{"formula": "InGaZnO4 (amorphous, quench rate = 3 K/ps)", "case": "O atom (bonded to 1 In and 2 Ga; 3.04 Å from the defect) at an O vacancy (charge 0; the missing O was bonded to 3 In and 1 Zn; nearest metals In at 1.4 Å, In at 2.0 Å, In at 2.7 Å, Zn at 2.7 Å and Ga at 3.1 Å)", "xc": "r2SCAN", "remark": "not checked against measurements; a learned potential made the glass; it may ionize in a larger cell; with the core hole its sign may differ", "initial-state O 1s binding-energy shift (relative to its element's mean in the defect-free film) [eV]": -0.54, "initial-state O 1s binding-energy shift (relative to the same atom without the defect) [eV]": -0.14}
{"formula": "hydroxylated α-cristobalite SiO2(101) with 4.9 single silanols per nm²", "case": "reaction O-AlCl2* + H2O + H2O → O-AlCl(OH)* + HCl + H2O (co-reactant's ligand exchange; following O-H* + AlCl3 → O-AlCl2* + HCl; the grafted Al is bonded to one O and one OH of the surface), 1.63 nm² cell", "xc": "HSE06-D3(BJ)//r²SCAN+rVV10", "remark": "r2SCAN+rVV10 missed its lab check on barriers; a lower path may exist; the saddle covers only part of the step", "activation barrier (from the adsorbed state) [eV]": 1.48, "transition-state energy (relative to the separated reactants) [eV]": -0.15, "reverse barrier (from the adsorbed products) [eV]": 0.48, "overall barrier (largest rise from any state to a later one, desorption included) [eV]": 1.82}